DFT results

compound	space group	case	functional	remark	average lateral strain [%]
BaSrCaMgSi2O8	P3m1	under uniaxial strain of -1.5% in the [0001] direction	PBE	-	0.314
Cu2InGaTe4	I-4	under uniaxial strain of +1.5% in the [001] direction	PBEsol	-	-0.542
ordered Sn0.25Ge0.75	P3m1	under uniaxial strain of +1% in the [0001] direction	LDA	-	-0.210
ordered SnS1.75Se0.25	P3m1	under uniaxial strain of +4.5% in the [0001] direction	PBE+D3(BJ)	-	-0.271
ordered Sc0.75In0.25N	R-3m	under uniaxial strain of -1.5% in the [0001] direction	PBEsol	-	0.307
CaPbNb2O6	Amm2	under uniaxial strain of -4.5% in the [100] direction	PBEsol	-	1.443
Ga5AlAs6	P3m1	under uniaxial strain of +1.6% in the [1-100] direction	PBE	-	-0.355
ScGe2SbTe5	P3m1	under uniaxial strain of +1% in the [1-100] direction	rev-vdW-DF2	-	-0.269
1T-nickel ditelluride	P-3m1	under uniaxial strain of -3% in the [0001] direction	PBE+D3(BJ)	-	0.827
delafossite copper tantalum nitride	-	under uniaxial strain of -3% in the [1-100] direction	r2SCAN	-	0.621
1T-HfS2	P-3m1	-2% uniaxial strain along [1-100]	PBE+D3(BJ)	-	0.347
GaAlO3	R32	under uniaxial strain of +2.4% in the [0001] direction	PBE	-	-0.461
B20 CoSi	P213	-4.5% uniaxial strain along [110]	PBEsol	doubtful	1.368
InGaAl2Se6	R3	under uniaxial strain of -1% in the [11-20] direction	PBEsol	-	0.331
NaLaMn2O6	P4/mmm	-1.6% uniaxial strain along [110]	PBEsol	not the ground state	0.440
Li2TaNbO6	R-3	-1.5% uniaxial strain along [1-100]	PBE	-	0.325